Crystal & Space group & System & Method & Remark & Result \\
\hline
C-type Y₂O₃ & - & Ge_Y-Ca_Y pair, charge +1, spin 1/2, on the Y site with 6 O at a mean 2.28 Å and the Y site with 6 O at a mean 2.28 Å, about C1 symmetry, nucleus: Y with 6 O at 2.19 to 2.43 Å, 2.29 Å from the atom with the most spin & r2SCAN on HSE06 geometries & - & ∫(ρ↑ − ρ↓) dV over the atom's Voronoi cell -0.008 electrons \\
hydroxylated rutile SnO₂(110) with terminal OH at 4.7 nm⁻² and bridging OH at 4.7 nm⁻² & - & reaction O-H* + ZnEt2 → O-ZnEt* + C2H6 (first ligand exchange), surface cell area 1.29 nm² & transition-state theory on rev-vdW-DF2//r2SCAN+rVV10 & r2SCAN+rVV10 missed its lab check on barriers; charge probably enters the slab's conduction band, so it's sensitive to the k-mesh and method; sensitive to the slab's thickness; the path was followed in a higher electronic state; the surface has already gained unpaired spins & log10 k (s⁻¹) for barrier crossing from the adsorbed state, 100 °C 1.2; log10 k (s⁻¹) for barrier crossing from the adsorbed state, 200 °C 3.6; log10 k (s⁻¹) for barrier crossing from the adsorbed state, 300 °C 5.2; log10 k (s⁻¹) for barrier crossing from the adsorbed state, 400 °C 6.2 \\
Si0.5Ge0.5(100), with OH on each dimer's Si and H on its Ge, on alternate sides of the row & - & surface O atom (bonded to Si, and to Si of the adsorbate; level with the adsorbate-free surface's top heavy atom) beside the adsorbed product of the step O-H* + SiH3(NiPr2) → O-SiH3* + HNiPr2, coverage 0.82 per nm² & PBEsol ΔSCF on r2SCAN+rVV10 geometries & its lab check passed, but had no case like this; one random arrangement of the alloy; the product may have lower forms & O 1s core-level binding energy (CLBE, from the surface's pre-adsorption vacuum level, aligned to one measured peak) 536.11 eV \\
Ge(100)-(2×1) slab, one SH plus one H per dimer, every SH on the same row side & - & etch step (*Ge)2(*GeH)Ge(SH) + H2O(g) + H2O(g) → (*Ge)2(*GeH)Ge(OH) + H2O(g) + H2S(g) (H2O replacing SH, with a second H2O as the proton's relay), site Ge coordinated initially by S (2.26 Å) plus Ge (2.45, 2.46, 2.50 Å), 1.28 nm² surface cell & rev-vdW-DF2//r2SCAN+rVV10 & not checked against measurements & combined adsorption energy of the two reactant molecules before reaction (negative = exothermic) -0.93 eV; E_rxn, isolated reactants to isolated products 0.48 eV; reaction energy from the separated reactants to the separated products, at the best site found 0.42 eV; energy change from the separated reactants to the products as adsorbed, desorption not included 0.24 eV; E_des,total (both gaseous products) 0.24 eV \\
ZrB₂ & P6/mmm & vacancy-mediated beryllium diffusion, on the Zr sublattice, in a pair with one Zr vacancy & optB86b-vdW on r2SCAN geometries & not checked against measurements; may not be converged with the cell's size & vacancy–solute binding energy, positive for attraction 0.15 eV \\
amorphous InGaZnO₄ with a low mass density of 4.75 g cm⁻³ & - & O atom (neighbours Ga at 1.88 Å (which has 4 O), In at 2.07 Å (5 O), In at 2.12 Å (5 O); 2.76 Å from the defect) at an O vacancy with one H 4.1 Å away (charge +1; as H on metal; the missing O was bonded to 2 Ga and 1 Zn; the metals nearest to the vacant site are Zn at 2.0 Å, Ga at 2.5 Å, Ga at 3.3 Å, In at 3.6 Å and In at 3.7 Å) & LAK ΔSCF on r2SCAN geometries & not checked against measurements; a learned potential made the glass; includes a lasting rearrangement of the glass; without the cell's charged background, about 0.2 eV higher per unit of positive charge & O 1s binding energy relative to the average for oxygen in the defect-free film 0.12 eV \\
dissociation of adsorbed HCHO into adsorbed CH₂ and O on CO-precovered Ru(0001) (9.8 CO per nm²) & - & 1.02 nm² surface supercell & harmonic transition-state theory on optB88-vdW//rev-vdW-DF2 & the same calculation in rev-vdW-DF2 missed its lab check on clean surfaces' barriers; any barrier to entering the layer is left out & decadic logarithm of the reactive sticking coefficient at 300 °C in the absence of blocking by the layer -4.2 \\
alpha-Al₂O₃ & R3̄c & F_O-F_O pair, charge +1, spin 1/2, about C2 symmetry, nucleus: O with 4 Al at 1.86 to 2.03 Å, 1.86 Å from the atom with the most spin, mean of 2 alike & DD-PBE0 on HSE06 geometries & this charge is never the stable one & isotropic ¹⁷O hyperfine constant A_iso -62.9 MHz; ¹⁷O anisotropic HFCC A_aniso (A∥ = A_iso + 2A_aniso) -4.28 MHz; ¹⁷O quadrupole coupling constant 2.72 MHz; ∫(ρ↑ − ρ↓) dV over the atom's Voronoi cell 0.036 electrons \\
gas-phase protolysis Ir(acac)(CO)2 + (CH3)2NNH2 → Ir(CH3N(CH3)NH)(CO)2 + Hacac & - & Hacac: acetylacetone (enol), acac: acetylacetonate & ωB97X-D3(BJ) & - & d(Ir-O) for the reacting bond of reactant 1 2.04 Å; Mayer bond order (MBO) of the reactive Ir–O bond in the first reactant 0.94; Ir Hirshfeld charge (first reactant) 0.09 e; H–N interatomic distance for the bond undergoing reaction in the second reactant 1.01 Å; MBO of the reacting H–N bond in reactant 2 0.99 \\
t-HfO₂ (101) slab in vacuum (P42/nmc, 5 cation layers) & - & orientation given for a 3.6 × 3.6 × 5.2 Å bulk cell, excess oxygen bound as peroxide, 4 O per 45 Å² cell on each surface & one-shot HSE06 on r2SCAN+rVV10 orbitals and geometries & not checked against measurements; the bare film is only metastable; it may have no barrier to the lower form; only metastable & ΔE_rxn for bare film + O₂ → surface peroxide, per O added (negative if exothermic) 0.754 eV; ionisation energy minus that of the adsorbate-free film (taken from the bulk valence band edge, mean of both sides) 0.54 eV \\
cleavage of the Ti–O bond by aqueous F⁻ in the Ti(OH)₃-OTi(OH)₃ cluster model of TiO₂ & - & +6 explicit H₂O, c(etchant) = 1 mol/L, metal first coordinates the entering group, alternative to the most favorable path found & ωB97M-V/SMD//B3LYP-D4 & this method missed its lab check; the metal has fewer neighbors than in many solids, so may react far more easily than its film; the metal may hold too few waters; ωB97M-V's barriers on metals are below measured ones; forms with a further bridge, which can be much lower, were left out & Gibbs energy of activation at 25 °C taken as the largest increase from the reactants or any preceding minimum 41.4 kJ/mol \\
monoclinic ZrO₂ & - & La_Zr-C_O pair, most stable configuration of each charge state & HSE06 & it may have changed its form; not checked against measurements & formation enthalpy change of the defect in charge state -1 with -2% equibiaxial strain in the (001) plane, Fermi energy at the valence-band edge 457 meV \\
RuTi & Pm3̄m & vacancy-mediated iridium diffusion, on the Ru sublattice, in a pair with one Ru vacancy & optB86b-vdW on r2SCAN geometries & not checked against measurements; an upper bound; activation energies built on it missed their lab check & migration energy for three-dimensional diffusion 4.43 eV; highest saddle-point energy for solute jumps, relative to the most stable solute–vacancy pair 3.72 eV \\
bare Rh(111) & - & ordered monolayer of the thiol C7H8S (R-SH → RS* + ½ H2, R = benzyl), 4.6 molecules per nm², 2 per cell & rev-vdW-DF2 & - & average number of bonds anchoring the adsorbate to the surface 3 per molecule; mean bond length between adsorbate S and surface Rh 2.50 Å \\
alpha-quartz GeO₂ & - & Al_Ge center, N↑ − N↓ equivalent to 2 μB at q = +1 and 1 μB at q = 0, higher-lying local minimum at q = 0 & HISS & the carrier changes its orbital on the way; from an extrapolated curve; such barriers missed their lab check, and real ones can be far lower & classical e⁻ capture barrier (CCD curve crossing, q_initial = +1) 1.91 eV; classical activation energy for hole capture at charge 0, from the CC diagram 0.01 eV \\
the reaction SiH3Cl* → SiH3* + Cl* on Si-terminated tetragonal WSi2(112) precovered with 14.5 Si per nm² & - & 1.24 nm² cell & RPBE//rev-vdW-DF2 & the surface itself rearranges; the layer rearranges into a lower form than its reference; an adsorbed state may be short-lived; the search may have missed a lower arrangement of the layer & energy barrier for the surface reaction from the adsorbed initial state 0.59 eV \\
AlAs & F4̄3m & substitutional Si on the Al site at the Al-core 90° Shockley partial, Burgers vector 1/6⟨112⟩, line along ⟨110⟩, glide plane (111), core structure: glide set, with the double-period reconstruction, one defect per 16.1 Å of line & dielectric-dependent r2SCAN hybrid on r2SCAN geometries & the same calculation in r2SCAN missed its lab check in Si; includes the potential of a charged line, which depends on the cell & Eb to the dislocation (q = +1, Eb > 0 attractive) 1.23 eV \\
Ge_Ti-doped cubic SrTiO₃ (Pm-3m) at 12.5% Ti-site occupancy (2.1×10^21 cm^-3) & - & periodically repeated neutral dopants, lattice constants fixed at the undoped r2SCAN values, no SOC & TASK on r2SCAN geometries & the same calculation in HSE06 missed its lab check & computed change in the gap between the host-like VBM and CBM on doping 0.013 eV \\
amorphous mixed oxide of indium, gallium and zinc in the atomic proportions 1:1:4 & - & Zn atom (bonded to 4 O; 2.78 Å from the defect) at interstitial H (charge -1; as a hydroxyl; nearest metals Zn at 2.5 Å, Zn at 2.7 Å, Zn at 2.8 Å, Zn at 2.8 Å and Ga at 3.0 Å) & LAK on r2SCAN geometries & such values missed their lab check; a learned potential made the glass; metals trap two of the electrons, and in HSE06 such forms are almost never as stable as charge +1; the sign means little, as η is near 1 & electric quadrupole interaction constant C_Q(⁶⁷Zn) -20.6 MHz \\
IrSi & Pnma & Rh in solid solution, chemical potentials bounded by the elemental phases or spontaneous vacancy formation, competing compounds not considered & RPBE on r2SCAN geometries & not checked against measurements & Ir-rich equilibrium activation enthalpy of interstitial diffusion, with its most stable site as the zero of energy 3.46 eV; Si-rich equilibrium activation enthalpy of interstitial diffusion, with its most stable site as the zero of energy 4.79 eV \\
outward migration of nitrogen at the Ni/Si-terminated (010) surface of NiSi & - & in the b < a < c setting, the least strongly adsorbed atom of 5.2 N atoms/nm² (3 atoms/cell), the others still on the surface, from the most stable site 2.15 to 4.3 Å below the surface to the most stable site in the top 2.15 Å & BEEF-vdW on rescaled rev-vdW-DF2 geometries & not checked against measurements; not the effective barrier, as the route passes a lower minimum that would trap the atom & energy of the saddle point relative to the starting site, without zero-point energy 1.00 eV \\
MoCl₅ adsorbed on hydroxylated β-Ga₂O₃(010) with 5.8 terminal OH and 5.8 bridging OH per nm² & - & coverage 0.73 per nm², reacted: MoOCl5 (with O from the surface, on Ga) & rev-vdW-DF2//r2SCAN+rVV10 & not checked against measurements; other products may be lower & reaction energy for chemisorption from the gas, with reaction at the surface (negative = exothermic) -2.35 eV \\
H interstitial in amorphous In-Ga-Mg-O (In:Ga:Mg = 1:1:1) & - & N = 154 atoms, sample 2 & r2SCAN + transition-state theory & a learned potential made the glass; the activation energy is too high, to judge by measurements on In-Ga-Zn oxides & common logarithm of the defect's diffusion coefficient in cm² s⁻¹, charge state +1, 100 °C -15.5; common logarithm of the defect's diffusion coefficient in cm² s⁻¹, charge state +1, 200 °C -13.0; common logarithm of the defect's diffusion coefficient in cm² s⁻¹, charge state +1, 300 °C -11.3; common logarithm of the defect's diffusion coefficient in cm² s⁻¹, charge state +1, 400 °C -10.1 \\
polar o-ZrO₂ co-doped on the cation sublattice with Ca (6.25%) and W (6.25%) & - & zero pressure, single Zr₂₈Ca₂W₂O₆₄ SQS realization, uniform (no nucleation or domain walls) switching through the tetragonal phase & HSE06 on r2SCAN+rVV10 geometries & - & computed energy band gap (at the transition state) 4.24 eV \\
otherwise clean GaP(001) with the 2×4 mixed-dimer reconstruction & - & reaction PH3(g) + Cl* → PH2* + HCl(g) (exchange with a surface group; the molecule's H atom bonds to the surface group's Cl atom, and the rest of the molecule stays on the surface) at a surface Ga atom, hydrogen attached to an adjacent phosphorus atom, in-plane cell area 2.36 nm² & transition-state theory on HSE06-D3(BJ)//r2SCAN+rVV10 & not checked against measurements; a lower path may exist; the barrier may be largely the molecule's release from another site; the products lie above the transition state & log10(r/s⁻¹) per free site from the gas at 1 Torr and 400 °C -0.8; log10(r/s⁻¹) per free site from the gas at 1 Torr and 550 °C -0.2; log10(r/s⁻¹) per free site from the gas at 1 Torr and 700 °C 0.3; log10 k for the surface reaction of the adsorbed reactant (k in s⁻¹, 400 °C) 3.3; log10 k for the surface reaction of the adsorbed reactant (k in s⁻¹, 550 °C) 5.0; log10 k for the surface reaction of the adsorbed reactant (k in s⁻¹, 700 °C) 6.1 \\
hydrolysis of the Si–N bond in the silicon nitride cluster model Si(NH₂)₃-NH₂ by water in aqueous solution & - & 1 additional explicit water molecule(s), neat water, associative pathway & LC-ωPBE-D3(BJ)/SMD//B3LYP-D4 & this method missed its lab check; ωB97M-V's Si-N barriers are far below those from measured etch rates & Gibbs energy of activation at 25 °C taken as the largest increase from the reactants or any preceding minimum 87.2 kJ/mol; log10 of the reaction rate per bond in 1/s from the Eyring equation for pure water at 25 °C -2.5 \\
amorphous ternary oxide containing indium and gallium in a mole ratio of 1 to 2 & - & O atom (bonded to 1 In and 2 Ga at 1.84 to 2.10 Å), defect-free quenched configuration #6 & r2SCAN with semicore states & such values missed their lab check; a learned potential made the glass & ¹⁷O NMR quadrupolar coupling parameter C_Q 5.38 MHz \\
amorphous organosilica (SiCOH) with a quarter of its siloxane linkages replaced by Si-CH₂-Si (represented by Si₃₂C₁₆O₄₈H₃₂) & - & reaction Si-O + H2S → Si-SH + H-O of one molecule with one Si-O bond, scission of a representative 1.63 Å bond, with 4 O around the attacked silicon and 2 Si subtending 144° at the leaving oxygen & transition-state theory on r2SCAN+rVV10 & not checked against measurements; the glass is a bond-switching model; no tunnelling or back reaction & pre-exponential factor including the ZPE term at 900 °C (log10 of the value in s⁻¹) 10.0 \\
Ga DB (N_3 back-bonds) with added F, Si₃N₄ on polar GaN, near-interface & - & 0.6 Å inside GaN from interface 1, Si₃N₄/GaN on the (0001) Ga face & HSE06 & one site in one model; a metastable level; the glass itself may hold the carrier; a lower structure may be missing; the passivant also bonds to other atoms; involves a charge at which the stack's own anions bond to each other; the carrier is trapped on other atoms nearby; this method missed its lab check & ε(+2/+1) − E_VBM, GaN 0.75 eV; ε(+2/0) − E_VBM, GaN 0.69 eV \\
Ir(111) slab with a p(2×2) array of O adatoms in threefold fcc positions (¼ monolayer) & - & surface Ir atom (bonded to O and 9 Ir, and to Sn of the adsorbate; 1.2 Å below the adsorbate-free surface's top heavy atom; one of 3 alike) beside reacted SnCl4 (split into ClSn (on Ir) and 3 × Cl (on Ir)), areal coverage of 0.98 per square nanometer & r2SCAN on r2SCAN+rVV10 geometries & other products may be lower & ground-state q_Bader(Ir) 0.10 e; q_Bader(Ir) with the core hole (hole charge included) -0.05 e \\
amorphous Ga-Zn oxide (Ga:Zn = 5:1) & - & O atom (neighbours Ga at 1.85 Å (which has 4 O), Ga at 1.86 Å (5 O), Zn at 2.01 Å (5 O)), defect-free, quenched sample 1, rearranged to a lower form, 1 eV broadening, energy scale calibrated to ZnO's measured peak & LAK with a full core hole on r2SCAN geometries & not checked against measurements; a learned potential made the glass & cross section at the 1st of 3 maxima in the O K-edge NEXAFS spectrum 1.17 Mb; absolute height of the 2nd of 3 peaks in the oxygen K-edge absorption spectrum 1.04 Mb; peak absorption cross section σ_peak at the oxygen K edge (3rd peak out of 3) 0.38 Mb \\
heavily doped ZnSe (F-43m) with 3.12% substitution of Zn by Ga ([Ga] = 6.9×10²⁰ cm⁻³) & - & periodically repeated neutral dopants, lattice constants fixed at the undoped r2SCAN values, no SOC & LAK on r2SCAN geometries & not checked against measurements; its carriers are neither clearly free nor bound & mean energy of the minority-spin Ga s level in the conduction band (above the valence band edge) 2.99 eV; bottom of the minority-spin Ga s level in the conduction band (above the valence band edge) 2.88 eV; top of the minority-spin Ga s level in the conduction band (above the valence band edge) 3.05 eV; filling of the minority-spin Ga s level in the conduction band 0.0 %; share on Ga of the minority-spin Ga s level in the conduction band 36 % \\